Within rev-vdW-DF2, Zr4S7Se in P3m1 is found to have a calculated widest gap near the Fermi level of 0.354 eV and a calculated gap between filled and empty levels of 0.354 eV.
tetragonal Ca2MgAu intermetallic in P4/mmm, #123 was studied in N12, where its density of states within about 0.4 eV of the Fermi level equals 0.731 states/eV per atom.
Within HSEsol, C_{N} (site 2 of 2) in monoclinic ScTi5N6 (scandium titanium nitride) in C2/m, #12 (1 in 24) is found to have a density of states within about 0.4 eV of the Fermi level of 0.292 states/eV per atom.
Within MACE-MPA-0 (machine-learned potential), the (110) face of cubic ZnInSn intermetallic in F-43m, #216 (9.3 Å film) is found to have a surface energy of 0.37 J/m2.
Within HISS, the (10-10) face of hexagonal YNb2B6 (yttrium niobium boride) in P6/mmm, #191 (4.7 Å film) is found to have a calculated band gap of 0.00 eV.
monoclinic In5SnSe6 (indium tin selenide) in Cm, #8 (middle pair) was studied in r2SCAN meta-GGA, where its lattice constant a equals 10.93 Å, its lattice constant b equals 8.292 Å, its lattice constant c equals 15.05 Å and its shortest distance between the two Sn atoms equals 4.146 Å.
Within r²SCAN+D3(BJ), trigonal SnTi2Se6 (tin titanium selenide) in P-31m, #162 is found to have a density of 5.418 g/cm³, a mean distance to the nearest neighbour of 2.585 Å, a lattice constant a of 6.360 Å, a lattice constant c of 6.022 Å and a mean distance from Ti to its 6 nearest neighbours of 2.572 Å.
cubic NpO2 (neptunium oxide) in Fm-3m, #225 was studied in PBEsol+U, where its largest spin moment on one atom equals 3.086 μB.
Within N12, rhombohedral YFeGe2 (yttrium iron germanide) in R-3m, #166 (remark: not the ground state) is found to have a density of states within about 0.4 eV of the Fermi level of 0.833 states/eV per atom, a spin polarisation near the Fermi level of -31.24 % and a largest spin moment on one atom of 1.198 μB.
Within r2SCAN meta-GGA, Pd substituting for Cr in Cr3Si in Pm-3n (1 in 24) is found to have a density of states within about 0.4 eV of the Fermi level of 0.728 states/eV per atom.
Within BLYP, V_{Y}⁰ in trigonal YSc3Al2N6 (yttrium scandium aluminum nitride) in P-3m1, #164 (48-atom cell) (remark: doubtful: the moment doesn't fit the electron count, so bands are partly filled on this k-mesh) is found to have a net spin moment of the cell of 1.883 μB and a largest spin moment on one atom of 0.220 μB.
monoclinic Sb2SSe2 in Cm, #8 was studied in r²SCAN+D3(BJ), where its shear modulus (Hill average) equals 21.74 GPa, its Young's modulus (Hill average) equals 54.20 GPa and its Poisson's ratio (Hill average) equals 0.247.
Within DFT (PBEsol), the (010) face of monoclinic MnFeS3 (manganese iron sulfide) in P2_1/m, #11 (11.3 Å film) (remark: doubtful) is found to have a work function of 5.33 eV.
Mg_{Co} (site 2 of 2) in rhombohedral FeCo2NiSe6 (iron cobalt nickel selenide) in R3, #146 (1 in 6) was studied in SevenNet-0 (machine-learned potential), where its substitution energy equals -1.03 eV.
Within TM, Mo_{Nb} in a sheet of NbAsSe5 (1 in 4) is found to have a density of states within about 0.4 eV of the Fermi level of 0.321 states/eV per atom.
Ti_{i}⁰ in cubic Ti4As3 (titanium arsenide) in I-43d, #220 (28-atom cell) was studied in r2SCAN meta-GGA, where its density of states within about 0.4 eV of the Fermi level equals 0.676 states/eV per atom.